Calculated properties

ScAlN2 (scandium aluminum nitride) in I41/amd, ε_biax = -0.75% in the (001) plane by r2SCAN → energy relative to the unstrained cell 1.602 meV/atom, mean in-plane stress, positive in tension -3.181 GPa
CoSi (cobalt silicide) in Pnma, ε_biax = +1.2% in the (001) plane by GFN1-xTB (tight binding) (remark: doubtful: it relaxed to a cell whose proportions differ from the given one's by over 8%) → energy relative to the unstrained cell 2.064 meV/atom, mean in-plane stress, positive in tension 1.948 GPa